{"formula": "cadmium sulfide (CdS)", "sg": "P4₂/mnm", "case": "(110)-oriented surface, 12.5 Å film", "xc": "HSE06 hybrid DFT", "E_vac − E_VBM [eV]": 5.0, "experimental value": "CdS (phase not stated): ionisation energy 6.7 eV (single crystal, (110) face, 1x1 surface)"}
{"formula": "AgC4N3", "sg": "Ima2", "case": "sheet, 1 layer", "xc": "HSE06+D3(BJ)", "E_vac − E_VBM [eV]": 6.5}
{"formula": "AgTlI2", "sg": "I4/mcm", "case": "(100) surface, 8.2 Å film", "xc": "DFT (PBEsol)", "E_vac − E_VBM [eV]": 5.8}
{"formula": "yttrium scandium nitride (YScN₂)", "sg": "C2/m", "case": "(010)-oriented surface, 9.9 Å film", "xc": "HSE03", "E_vac − E_VBM [eV]": 3.6}
{"formula": "RbSnCl2I", "sg": "P21/m", "case": "(001) surface, 8.2 Å film", "xc": "PBEsol+D3(BJ)", "remark": "doubtful: the cell's symmetry or starting geometry may have kept it from a lower structure", "E_vac − E_VBM [eV]": 5.3}
{"formula": "BeP2", "sg": "P21/c", "case": "(001) surface, 10.3 Å film", "xc": "HSE06 hybrid DFT", "E_vac − E_VBM [eV]": 5.6}
{"formula": "magnesium zirconium oxide (Mg₂ZrO₄)", "sg": "C2/m", "case": "(010)-oriented surface, 8.3 Å film", "xc": "MVS", "E_vac − E_VBM [eV]": 4.6}
{"formula": "Si₂CGe(110) slab", "sg": "Fmm2", "case": "13.0 Å film", "xc": "r²SCAN+D3(BJ)", "E_vac − E_VBM [eV]": 4.9}
{"formula": "cesium rhodium oxide (Cs₄RhO₄)", "sg": "I4/m", "case": "(100)-oriented surface, 12.9 Å film", "xc": "r2SCAN meta-GGA", "remark": "not the ground state", "E_vac − E_VBM [eV]": 2.0}
{"formula": "cesium vanadium oxide (CsVO₃)", "sg": "Pbcm", "case": "(010)-oriented surface, 6.1 Å film", "xc": "HSE06 hybrid DFT", "E_vac − E_VBM [eV]": 7.0}
{"formula": "vanadium oxide (VO₂)", "sg": "Cmcm", "case": "(110)-oriented surface, 4.7 Å film", "xc": "r2SCAN meta-GGA", "E_vac − E_VBM [eV]": 6.2}
{"formula": "Ge₂Bi₂Se₅(010) slab", "sg": "Cm", "case": "11.5 Å film", "xc": "r²SCAN+rVV10", "E_vac − E_VBM [eV]": 4.8}